Calculated properties

When an In atom (bonded to 5 O; to 6 O without the defect; 2.97 Å from the defect) at an O vacancy (charge +2; the missing O was bonded to 2 In, 1 Ga and 1 Zn; nearest metals In at 2.3 Å, Zn at 2.5 Å, In at 3.0 Å, Ga at 3.3 Å and Ga at 3.4 Å) in amorphous InGaZnO4 generated with a cooling rate of 270 K/ps is calculated with HSE06 on r2SCAN geometries (remark: such values missed their lab check, which had only other elements; a learned potential made the glass; includes a lasting rearrangement of the glass), the ¹¹⁵In C_Q is -142 MHz.